DFT results

Q: What does optB88-vdW//rev-vdW-DF2 give for the reaction 39 NiSi(s) + Ni(iPr-dad)2(g) → 20 Ni2Si(s) + Si3N4(s) + 16 SiC(s) + 16 H2(g) (iPr-dad: 1,4-diisopropyl-1,4-diazabutadiene) (remark: this method missed its lab check, putting depositions too far uphill)?
A: The electronic reaction energy is -8.48 eV, the reaction free energy with each gas at 1 bar (200 °C) is -19.70 eV, the reaction free energy with each gas at 1 bar (300 °C) is -21.35 eV and the reaction free energy with each gas at 1 bar (400 °C) is -22.97 eV.

Q: What does RPBE//rev-vdW-DF2 give for the reaction 2 Ru(CO)5(g) + 3/2 Si2H6(g) → Ru2Si3(s) + 10 CO(g) + 9/2 H2(g) (remark: this method missed its lab check, putting depositions too far uphill)?
A: The electronic reaction energy is 3.19 eV, the reaction free energy with each gas at 1 bar (200 °C) is -4.12 eV, the reaction free energy with each gas at 1 bar (300 °C) is -5.50 eV and the reaction free energy with each gas at 1 bar (400 °C) is -6.86 eV.

Task: estimate the rev-vdW-DF2 result for the process IrH(PF3)4(gas) + 1/6 CH3CH(CH3)OH(gas) → Ir(solid) + 4 PF3(gas) + 1/2 CH4(gas) + 1/6 H2O(gas) (remark: this method missed its lab check, putting depositions too far uphill).
Answer: electronic reaction energy 1.64 eV, reaction free energy with each gas at 1 bar (200 °C) -1.21 eV, reaction free energy with each gas at 1 bar (300 °C) -1.76 eV and reaction free energy with each gas at 1 bar (400 °C) -2.29 eV

Q: What does rev-vdW-DF2 give for the gas-to-solid reaction forming one Mo(s) from MoCl4(g) and 4/3 SiH3CH3(g), with 4/3 SiCl3CH3(g) and 2 H2(g) as by-products (remark: this method missed its lab check, putting depositions too far uphill)?
A: The electronic reaction energy is -3.03 eV, the reaction free energy with each gas at 1 bar (200 °C) is -3.33 eV, the reaction free energy with each gas at 1 bar (300 °C) is -3.38 eV and the reaction free energy with each gas at 1 bar (400 °C) is -3.44 eV.

Task: estimate the RPBE//rev-vdW-DF2 result for the reaction 5/6 [Al(N(CH3)2)3]2(g) + 1/2 [CoCl2]2(g) → CoAl(s) + 2/3 AlCl3(g) + 5 CH3NCH2(g) + 5/2 H2(g) (remark: this method missed its lab check, putting depositions too far uphill).
Answer: electronic reaction energy 3.10 eV, reaction free energy with each gas at 1 bar (200 °C) -2.75 eV, reaction free energy with each gas at 1 bar (300 °C) -3.78 eV and reaction free energy with each gas at 1 bar (400 °C) -4.80 eV

Task: estimate the r2SCAN+rVV10//rev-vdW-DF2 result for the reaction MoCl5(g) + 2 SiHCl3(g) + 9/2 H2(g) → MoSi2(s) + 11 HCl(g) (remark: this method missed its lab check, putting depositions too far uphill).
Answer: electronic reaction energy 4.00 eV, reaction free energy with each gas at 1 bar (200 °C) 1.72 eV, reaction free energy with each gas at 1 bar (300 °C) 1.24 eV and reaction free energy with each gas at 1 bar (400 °C) 0.78 eV

Q: What does r2SCAN+rVV10//rev-vdW-DF2 give for the reaction 1/2 [RhCl3]2(g) + 1/2 B2H6(g) → Rh(s) + BCl3(g) + 3/2 H2(g) (remark: this method missed its lab check, putting depositions too far uphill)?
A: The electronic reaction energy is -2.96 eV, the reaction free energy with each gas at 1 bar (200 °C) is -3.89 eV, the reaction free energy with each gas at 1 bar (300 °C) is -4.04 eV and the reaction free energy with each gas at 1 bar (400 °C) is -4.20 eV.

Task: estimate the optB88-vdW//rev-vdW-DF2 result for the reaction Ru(acac)3(g) + 3/4 AlH3(N(CH3)3)(g) → Ru(s) + 3/4 AlH3(g) + Hacac(g) + 19/4 C2H4(g) + 2 CO2(g) + 3/4 HCN(g) (Hacac: acetylacetone (enol), acac: acetylacetonate) (remark: this method missed its lab check, putting depositions too far uphill).
Answer: electronic reaction energy 4.99 eV, reaction free energy with each gas at 1 bar (200 °C) -1.31 eV, reaction free energy with each gas at 1 bar (300 °C) -2.49 eV and reaction free energy with each gas at 1 bar (400 °C) -3.65 eV

Q: What does RPBE//rev-vdW-DF2 give for the deposition of IrAl(s) from IrF6(g) and 8 Al(CH3)2Cl(g), releasing 4 Al(CH3)Cl2(g), 3 Al(CH3)F2(g) and 9 CH3(g) (remark: this method missed its lab check, putting depositions too far uphill)?
A: The electronic reaction energy is 0.22 eV, the reaction free energy with each gas at 1 bar (200 °C) is -5.06 eV, the reaction free energy with each gas at 1 bar (300 °C) is -5.99 eV and the reaction free energy with each gas at 1 bar (400 °C) is -6.91 eV.

Q: What does r2SCAN+rVV10//rev-vdW-DF2 give for the reaction Co(acac)2(g) + 2 SiH4(g) → CoSi2(s) + CH3CHCHC(CH3)O(g) + CH3CCH(g) + HCHO(g) + CO(g) + 3 H2(g) + H2O(g) (acac: acetylacetonate) (remark: this method missed its lab check, putting depositions too far uphill)?
A: The electronic reaction energy is 3.07 eV, the reaction free energy with each gas at 1 bar (200 °C) is -0.73 eV, the reaction free energy with each gas at 1 bar (300 °C) is -1.46 eV and the reaction free energy with each gas at 1 bar (400 °C) is -2.20 eV.

Q: What does optB88-vdW//rev-vdW-DF2 give for the reaction 3/2 [RhCl(PF3)2]2(g) + 11/4 Si2H6(g) → Rh3Si4(s) + 6 PF3(g) + 3/2 SiCl2(g) + 33/4 H2(g) (remark: this method missed its lab check, putting depositions too far uphill)?
A: The electronic reaction energy is -2.37 eV, the reaction free energy with each gas at 1 bar (200 °C) is -10.35 eV, the reaction free energy with each gas at 1 bar (300 °C) is -11.84 eV and the reaction free energy with each gas at 1 bar (400 °C) is -13.31 eV.

Task: estimate the optB88-vdW//rev-vdW-DF2 result for the reaction Ni(CH2CHCH2)2(g) + 2 SiH3N(CH3)2(g) → NiSi2(s) + 2 CH3CHCH2(g) + 2 CH3NCH2(g) + 3 H2(g) (remark: this method missed its lab check, putting depositions too far uphill).
Answer: electronic reaction energy 0.16 eV, reaction free energy with each gas at 1 bar (200 °C) -2.64 eV, reaction free energy with each gas at 1 bar (300 °C) -3.17 eV and reaction free energy with each gas at 1 bar (400 °C) -3.69 eV

Q: What does r2SCAN+rVV10//rev-vdW-DF2 give for the reaction Ru(EtCp)2(g) + 1/3 Si3H8(g) → RuSi(s) + 2 cyclo[C(CHCH3)CHCHCHCH](g) + 7/3 H2(g) (remark: this method missed its lab check, putting depositions too far uphill)?
A: The electronic reaction energy is 1.27 eV, the reaction free energy with each gas at 1 bar (200 °C) is -1.15 eV, the reaction free energy with each gas at 1 bar (300 °C) is -1.58 eV and the reaction free energy with each gas at 1 bar (400 °C) is -2.01 eV.

Task: estimate the RPBE//rev-vdW-DF2 result for the reaction Sc(Me-amd)3(g) + 3 Al(CH3CH(CH2)CH3)3(g) → Al3Sc(s) + 9/2 CH3CH(CH3)CH3(g) + 9/2 CH3C(CH2)CH3(g) + 3 CH3CHNCH3(g) + 3 HCN(g) + 3/2 H2(g) (Me-amd: N,N'-dimethylacetamidinate) (remark: this method missed its lab check, putting depositions too far uphill).
Answer: electronic reaction energy 4.63 eV, reaction free energy with each gas at 1 bar (200 °C) -5.17 eV, reaction free energy with each gas at 1 bar (300 °C) -7.00 eV and reaction free energy with each gas at 1 bar (400 °C) -8.82 eV

Task: estimate the r2SCAN+rVV10//rev-vdW-DF2 result for the reaction 3 Mo(PF3)6(g) + 2 SiH2I2(g) → Mo3Si(s) + SiI4(g) + 18 PF3(g) + 2 H2(g) (remark: this method missed its lab check, putting depositions too far uphill).
Answer: electronic reaction energy 11.62 eV, reaction free energy with each gas at 1 bar (200 °C) -1.91 eV, reaction free energy with each gas at 1 bar (300 °C) -4.45 eV and reaction free energy with each gas at 1 bar (400 °C) -6.94 eV

Q: What does rev-vdW-DF2 give for the reaction 3 [Al(N(CH3)2)3]2(g) + Ru(tmm)(CO)3(g) → RuAl6(s) + 53/6 HN(CH3)2(g) + 55/6 CH3NCH2(g) + 4/3 CH3CCH(g) + 3 CO(g) + 1/2 H2(g) (tmm: trimethylenemethane) (remark: this method missed its lab check, putting depositions too far uphill)?
A: The electronic reaction energy is 23.25 eV, the reaction free energy with each gas at 1 bar (200 °C) is 6.73 eV, the reaction free energy with each gas at 1 bar (300 °C) is 3.58 eV and the reaction free energy with each gas at 1 bar (400 °C) is 0.46 eV.

Task: estimate the optB88-vdW//rev-vdW-DF2 result for the reaction 13/15 Al3Ta(s) + TaF5(g) → 14/15 Ta2Al(s) + 5/3 AlF3(s) (remark: this method missed its lab check, putting depositions too far uphill).
Answer: electronic reaction energy -5.68 eV, reaction free energy with each gas at 1 bar (200 °C) -4.45 eV, reaction free energy with each gas at 1 bar (300 °C) -4.22 eV and reaction free energy with each gas at 1 bar (400 °C) -3.98 eV

Q: What does RPBE//rev-vdW-DF2 give for the reaction Pt(CH3)2(cod)(g) + 1/2 Si2H6(g) → PtSi(s) + 5 C2H2(g) + 11/2 H2(g) (cod: 1,5-cyclooctadiene) (remark: this method missed its lab check, putting depositions too far uphill)?
A: The electronic reaction energy is 10.08 eV, the reaction free energy with each gas at 1 bar (200 °C) is 2.55 eV, the reaction free energy with each gas at 1 bar (300 °C) is 1.26 eV and the reaction free energy with each gas at 1 bar (400 °C) is -0.05 eV.

Q: What does rev-vdW-DF2 give for the reaction 10/13 Al3Ta(s) + Ta(CH3)3Cl2(g) → 0.4103 Al4C3(s) + 23/13 TaC(s) + 1/3 [AlCl3]2(g) + 9/2 H2(g) (remark: this method missed its lab check, putting depositions too far uphill)?
A: The electronic reaction energy is -2.24 eV, the reaction free energy with each gas at 1 bar (200 °C) is -4.82 eV, the reaction free energy with each gas at 1 bar (300 °C) is -5.19 eV and the reaction free energy with each gas at 1 bar (400 °C) is -5.57 eV.

Q: What does rev-vdW-DF2 give for the reaction AlH3(N(CH3)3)(g) + RuO4(g) → RuAl(s) + 1/6 N(CH3)3(g) + 5/6 CH3NCH2(g) + 5/6 CO(g) + 19/6 H2O(g) (remark: this method missed its lab check, putting depositions too far uphill)?
A: The electronic reaction energy is -4.95 eV, the reaction free energy with each gas at 1 bar (200 °C) is -7.07 eV, the reaction free energy with each gas at 1 bar (300 °C) is -7.53 eV and the reaction free energy with each gas at 1 bar (400 °C) is -7.99 eV.

Q: What does rev-vdW-DF2 give for the reaction 3 IrCp(CO)2(g) + 10 SiH3Cl(g) → Ir3Si5(s) + 3 CpH(g) + 5 SiCl2(g) + 6 CO(g) + 27/2 H2(g) (remark: this method missed its lab check, putting depositions too far uphill)?
A: The electronic reaction energy is 4.27 eV, the reaction free energy with each gas at 1 bar (200 °C) is -5.11 eV, the reaction free energy with each gas at 1 bar (300 °C) is -6.88 eV and the reaction free energy with each gas at 1 bar (400 °C) is -8.66 eV.

Q: What does RPBE//rev-vdW-DF2 give for the reaction Ru(chd)(CO)3(g) → Ru(s) + 11/2 C(s) + 3/2 CO2(g) + 2 CH4(g) (chd: 1,3-cyclohexadiene) (remark: this method missed its lab check, putting depositions too far uphill)?
A: The electronic reaction energy is -2.92 eV, the reaction free energy with each gas at 1 bar (200 °C) is -4.29 eV, the reaction free energy with each gas at 1 bar (300 °C) is -4.55 eV and the reaction free energy with each gas at 1 bar (400 °C) is -4.81 eV.

Q: What does r2SCAN+rVV10//rev-vdW-DF2 give for the reaction Ni(acac)2(g) + 3/2 [Al(N(CH3)2)3]2(g) → NiAl(s) + 2 Al(N(CH3)2)2(acac)(g) + 5 CH3NCH2(g) + 5/2 H2(g) (acac: acetylacetonate) (remark: this method missed its lab check, putting depositions too far uphill)?
A: The electronic reaction energy is 5.49 eV, the reaction free energy with each gas at 1 bar (200 °C) is -0.97 eV, the reaction free energy with each gas at 1 bar (300 °C) is -2.11 eV and the reaction free energy with each gas at 1 bar (400 °C) is -3.25 eV.

Q: What does RPBE//rev-vdW-DF2 give for the reaction Al(C2H5)3(g) + Rh(CH2CHCH2)(CO)2(g) → RhAl(s) + CH3CHCH2(g) + 3 C2H4(g) + 2 CO(g) + H2(g) (remark: this method missed its lab check, putting depositions too far uphill)?
A: The electronic reaction energy is 0.95 eV, the reaction free energy with each gas at 1 bar (200 °C) is -2.63 eV, the reaction free energy with each gas at 1 bar (300 °C) is -3.28 eV and the reaction free energy with each gas at 1 bar (400 °C) is -3.93 eV.